Task: estimate the r²SCAN+rVV10 result for hexagonal europium(II) chloride in P-62m, no. 189.
Answer: formation energy -2.83 eV per atom
Measurements on EuCl2 (Pnma) find a formation enthalpy of -824 kJ/mol (298 K).

Q: What does r²SCAN give for orthorhombic LuCo2InO6 in Pmc21, no. 26?
A: The formation energy is -2.05 eV per atom.

Task: estimate the r²SCAN result for orthorhombic rhodium dihydride in Pnnm, no. 58.
Answer: formation energy 0.04 eV per atom

Q: What does r²SCAN+rVV10 give for TlSb in Pm-3m?
A: The formation energy is 0.19 eV per atom.

Task: estimate the r²SCAN result for tetragonal RhIrPt in P4mm, no. 99.
Answer: formation energy -0.03 eV per atom

Task: estimate the r²SCAN result for cubic NpAl2 in Fd-3m, no. 227.
Answer: formation energy -0.44 eV per atom

Task: estimate the PBE result for orthorhombic Ta3SiB4 in Pmmm, no. 47.
Answer: formation energy -0.54 eV per atom

Task: estimate the PBE result for ScMn6Ga2Ge4 in P6/mmm.
Answer: formation energy -0.27 eV per atom

Q: What does r²SCAN give for triclinic KAg(IO3)2 in P-1, no. 2?
A: The formation energy is -0.60 eV per atom.

Task: estimate the r²SCAN result for orthorhombic KNa2BO3 in Pmmn, no. 59.
Answer: formation energy -2.10 eV per atom

Q: What does r²SCAN+U give for orthorhombic Li3FeO4 in Cmmm, no. 65?
A: The formation energy is -1.73 eV per atom.

Task: estimate the r²SCAN+rVV10 result for KLaTe4 in P4/nbm.
Answer: formation energy -1.19 eV per atom

Q: What does r²SCAN give for tetragonal Ca5LaC2 in P4/nmm, no. 129?
A: The formation energy is -0.13 eV per atom.

Task: estimate the HSE06+D3 result for hexagonal barium disulfide in P63/mmc, no. 194.
Answer: formation energy -1.51 eV per atom

Q: What does r²SCAN give for monoclinic LiAl(CN2)2 in C2/m, no. 12?
A: The formation energy is -0.62 eV per atom.

Q: What does r²SCAN give for orthorhombic Zr5Sn2Sb2 in Cmcm, no. 63?
A: The formation energy is -0.74 eV per atom.